First-principles data

DFT-HSE06 run on BaSrCd2Hg2 [Imm2] (remark: doubtful: it includes the strain energy of another functional's geometry) finished: energy of mixing from BaSrHg4 and BaSrCd4 in the F-43m structure = -15.39 meV/atom